DFT results

Crystal	Space group	Case	Method	Result
MgO5Zn4	P3m1	-	r2SCAN+rVV10	density-of-states mass of the electrons 0.28 mₑ; density-of-states mass of the holes 2.80 mₑ; electrons' least distance to the next band, among the states near their edge 0.39 eV; electron mass in the lightest direction 0.24 mₑ; electron mass in the heaviest direction 0.51 mₑ; distance from the electrons' edge to the other spin's 0.00 eV
Ba2Fe2OS2F2	I4/mmm	-	r2SCANh	theoretical band gap 2.21 eV
(310)-oriented Er5Tl3 surface	I4/mcm	-	r2SCAN+rVV10	work function 3.66 eV
AlHf4N3	P63/mmc	dilute solid solution of titanium	r²SCAN	heat of solution of Ti -0.51 eV; heat of solution of Ti at saturation 0.10 eV; change of volume by one atom of Ti -3.8 Å³